Calculated properties

Compound; System; Theory; Remark; Result
interstitial H near the interfaces of Hf0.5Zr0.5O2 on an interfacial SiO2 layer on Si(001); 4.8 Å into the amorphous Hf0.5Zr0.5O2 from interface 2, the first interface of SiO2 with Hf0.5Zr0.5O2, bonded to 1 O at charge +1, bonded to 1 Hf + 2 Zr at charge -1, Fermi level at the VBM of Si, against H2 molecules; HISS; "one site in one model; not checked against measurements"; "formation energy, charge state +1 0.08 eV; formation energy, charge state -1 0.87 eV"
interstitial O2 in low-density a-InGaZnO4 (5.24 g/cm³); EF at CBM, vs. O2(g), site bordering a void, molecular O2 with S = 1 for q = 0, one O without metal bonds, the other with O–Zn bond length 2.40 Å; DFT (r2SCAN); "a learned potential made the glass; not checked against measurements, and a related check on crystals missed; without dispersion; one site in one model"; "formation energy of the defect in the 0 charge state -0.16 eV; formation energy of the defect in the -1 charge state -0.45 eV; formation energy of the defect in the -2 charge state -0.54 eV"